Crystal, Symmetry, Case, Functional, Calculated min. direct gap [eV], measured
K2As4S7, C2/c, -, HSE06@PBE, 2.708, -
ordered W₀.₅Mo₀.₅Te₂, Pmma, -0.5% [001] uniaxial strain, DFT (r2SCAN), 0.945, -
SnZnS₂, R3̄m, +1% [0001] uniaxial strain, DFT (LDA), 0.852, -
rock-salt RbF, Fm-3m, -, DFT-PBEsol, 5.737, band gap = 10.0 eV (cubic NaCl)
LiAgTa₂O₆, R3, -, GW (G0W0@PBE), 3.777, -
ordered Hf₀.₅Zr₀.₅O₂, P4̄m2, "(001) biaxial strain, ε = +0.8%", DFT-PBE, 4.241, -
Cs₂CdSnBr₅Cl, Amm2, at 4 GPa, HSE06@PBE, 1.643, -
ordered Cd₀.₅Zn₀.₅S₀.₇₅Se₀.₂₅, P3m1, "(0001) biaxial strain, ε = +3%", DFT-PBE, 0.954, -
KYF4, R-3m, -, HSE06@PBE, 9.248, -
MgZn₅O₆, Cm, -, HSE06@PBE, 2.805, -
WMoS4, -, "sheet, +1% uniaxial strain in its plane, at right angles to a shortest lattice vector", hybrid DFT (HSE06), 2.315, -
rutile GeO2, P42/mnm, -, hybrid DFT (HSE06), 3.300, "optical gap = 5.35 eV (rutile, direct-allowed transition)"